Computed values

When CaRh4P3 in P4/mmm, no. 123 is calculated with r²SCAN, the cell parameter a is 3.961 angstrom and the c is 7.627 angstrom.
When Li4IrO4 in I4/m, no. 87 is calculated with HSE (remark: not the ground state; doubtful), the maximum local spin moment is 1.540 μB.
We ran r²SCAN+D3(BJ)-ATM on a vanadium dopant on a Hf site in HfAt4 in P-1, no. 2 (1-in-6 replacement) and found that its M_tot per cell is 1 μB and its maximum local spin moment is 1.770 μB.
We ran GGA-PBEsol on a (100)-oriented Zn2VO4 surface in C2/m, no. 12 (film thickness 10.2 Å) and found that its VBM depth below vacuum is 4.50 eV.